{"formula": "rhombohedral Ag5Cd4Ga9Te20", "sg": "R3", "xc": "r²SCAN+rVV10", "net magnetic moment [μB/atom]": 0.0}
{"formula": "rhombohedral TbThSe2", "sg": "R-3m", "xc": "PBEsol", "remark": "4f moments left out", "net magnetic moment [μB/atom]": 0.0}